First-principles data

Formula	Symmetry	expt.	Method	Bulk modulus [GPa]
Mo5Ge3	No. 140	-	r2SCAN	231
Y6SiSe5	No. 12	-	r2SCAN	78
juangodoyite Na2Cu(CO3)2	-	-	r2SCAN	52
Zr3TiO	No. 221	-	r2SCAN	138
TaNb2Fe8Al	No. 156	-	r2SCAN	167
Sr2PdAgP2	No. 187	-	r2SCAN	70
NiSi4P4	No. 1	-	r2SCAN	98
Y4GaAsS2	P2/m	-	r2SCAN	78
manganese(II) metavanadate	No. 12	-	r²SCAN+U	39
nickel monotelluride	No. 166	NiTe (P63/mmc): bulk modulus 103 GPa	r²SCAN+rVV10	48
C24H18Cl4N2O8	P-1	-	r²SCAN+rVV10	18
CaAg4Bi	No. 216	-	r2SCAN	72
P-aurous bromide	-	-	r²SCAN+rVV10	21
CoPd6Ag	P4/mmm	-	r2SCAN	166
CaNi4Au8	No. 139	-	r2SCAN	117
La2Ir4AlSn3	No. 115	-	r2SCAN	138
VWPt6	P-6m2	-	r2SCAN	277
AgPN2	No. 122	-	r2SCAN	198
Na3AgCl4	I4/mmm	-	r2SCAN	32
SrZnIn	No. 12	-	r2SCAN	41
KDy(C2O4)(SO4)·H2O	No. 14	-	r²SCAN+rVV10	57
ordered W0.5Mo0.5Ni3	No. 25	-	r2SCAN	264
SnSi2S6	No. 15	-	r2SCAN	26
HfTi4Rh	C2/m	-	r2SCAN	133